low quartz (SiO2), magnesium–boron defect pair (MgSi–BSi), charge -2, spin 1/2, about C1 symmetry, nucleus: Mg with 4 O at 1.87 to 2.00 Å, part of the defect, 2.0 Å from the atom with the most spin by PBEsol on HSE06 geometries => e²qQ/h for ²⁵Mg 8.46 MHz, site spin magnetisation (Voronoi-cell integration) -0.002 electrons
bixbyite In2O3 [Ia-3, #206], magnesium-for-indium substitution (MgIn), charge +1, spin 1, on the In site with 6 O at a mean 2.19 Å, about C1 symmetry, nucleus: Mg with 6 O at 2.06 to 2.20 Å, part of the defect, 2.2 Å from the atom with the most spin by DD-PBE0 on HSE06 geometries (remark: a lower, rearranged state exists) => e²qQ/h for ²⁵Mg 5.51 MHz, site spin magnetisation (Voronoi-cell integration) -0.013 electrons
monoclinic InGaZnO4 [P2/m, #10], fluorine–magnesium defect pair (F_i–Mg_Zn), Ga and Zn ordered in rows, charge 0, spin 1/2, about C1 symmetry, nucleus: Mg with 1 F at 1.88 Å and 5 O at 1.96 to 2.18 Å, part of the defect, 2.18 Å from the atom with the most spin by PBEsol on HSE06 geometries (remark: a lower, rearranged state exists) => e²qQ/h for ²⁵Mg -9.80 MHz, site spin magnetisation (Voronoi-cell integration) 0.002 electrons
rocksalt MgO, oxygen–magnesium divacancy (VO–VMg), charge -1, spin 1/2, about C4v symmetry, nucleus: Mg with 5 O at 2.02 to 2.14 Å, 3.12 Å from the atom with the most spin, mean of 4 alike by r2SCAN on HSE06 geometries => e²qQ/h for ²⁵Mg 7.30 MHz, site spin magnetisation (Voronoi-cell integration) 0.138 electrons
rutile SnO2, magnesium-for-tin substitution (MgSn), charge +1, spin 3/2, about Cs symmetry, nucleus: Mg with 6 O at 1.96 to 2.22 Å, part of the defect, 2.18 Å from the atom with the most spin by PBEsol on HSE06 geometries (remark: a lower, rearranged state exists; the ground state is unsure; not a gapped ground state in this method) => e²qQ/h for ²⁵Mg 6.93 MHz, site spin magnetisation (Voronoi-cell integration) -0.009 electrons
corundum (Al2O3), vacancy–magnesium defect pair (VAl–MgAl), charge -1, spin 1/2, about C1 symmetry, nucleus: Mg with 5 O at 1.90 to 2.07 Å, part of the defect, 3.74 Å from the atom with the most spin by HSE06 (remark: the ground state is unsure) => e²qQ/h for ²⁵Mg 10.3 MHz, ηQ 0.16, site spin magnetisation (Voronoi-cell integration) 0.000 electrons
diamond cubic Si [Fd-3m], Mg on Si's site, charge 0, spin 1, about C3v symmetry, nucleus: Mg with 4 Si at 2.49 to 2.61 Å, part of the defect, 2.58 Å from the atom with the most spin by r2SCAN on HSE06 geometries (remark: rough, as it's sensitive to the k-mesh) => e²qQ/h for ²⁵Mg -11.6 MHz
4H-SiC, hydrogen–magnesium defect pair (H_i–Mg_Si), 4H polytype, charge +1, spin 1, on the quasi-cubic site of Si, about Cs symmetry, nucleus: Mg with 4 C at 2.10 to 2.16 Å, part of the defect, 2.13 Å from the atom with the most spin by HSE06 => e²qQ/h for ²⁵Mg -4.26 MHz, ηQ 0.56, site spin magnetisation (Voronoi-cell integration) 0.092 electrons, atomic s spin population ρs (PAW sphere) -0.010 electrons, PAW-sphere p spin population of the atom 0.035 electrons, integrated d spin density inside the atomic PAW sphere 0.014 electrons
β-Si3N4, vacancy–magnesium defect pair (VN–MgSi), charge -2, spin 1/2, on the N site with 3 Si at a mean 1.73 Å, about Cs symmetry, nucleus: Mg with 3 N at 1.99 to 2.00 Å, part of the defect, 2.72 Å from the atom with the most spin by PBEsol on HSE06 geometries => e²qQ/h for ²⁵Mg 3.39 MHz, site spin magnetisation (Voronoi-cell integration) 0.079 electrons
monoclinic HfO2 [P21/c, #14], hydrogen–magnesium defect pair (H_i–Mg_Hf), charge 0, spin 1/2, about C1 symmetry, nucleus: Mg with 6 O at 2.04 to 2.31 Å and 1 H at 2.09 Å, part of the defect, 2.56 Å from the atom with the most spin by DD-PBE0 on HSE06 geometries (remark: this charge is never the stable one) => e²qQ/h for ²⁵Mg -4.75 MHz, site spin magnetisation (Voronoi-cell integration) 0.002 electrons
tetragonal SrTiO3 [I4/mcm, #140], magnesium-for-titanium substitution (MgTi), charge -1, spin 1/2, about C1 symmetry, nucleus: Mg with 6 O at 2.02 to 2.10 Å, part of the defect, 2.1 Å from the atom with the most spin by PBEsol on HSE06 geometries (remark: this charge is never the stable one; some of the distortion may be the host's own) => e²qQ/h for ²⁵Mg 2.20 MHz, site spin magnetisation (Voronoi-cell integration) 0.002 electrons
wurtzite AlN, magnesium-for-aluminum substitution (MgAl), charge 0, spin 1/2, about C3v symmetry, nucleus: Mg with 4 N at 1.99 to 2.25 Å, part of the defect, 2.25 Å from the atom with the most spin by DD-PBE0 on HSE06 geometries => e²qQ/h for ²⁵Mg 22.7 MHz, site spin magnetisation (Voronoi-cell integration) 0.022 electrons
wurtzite ZnO [P63mc], Mg on Zn's site next to a vacancy of Zn, charge 0, spin 1, about C1 symmetry, nucleus: Mg with 4 O at 1.89 to 1.98 Å, part of the defect, 3.33 Å from the atom with the most spin by DD-PBE0 on HSE06 geometries => e²qQ/h for ²⁵Mg -6.20 MHz, site spin magnetisation (Voronoi-cell integration) -0.001 electrons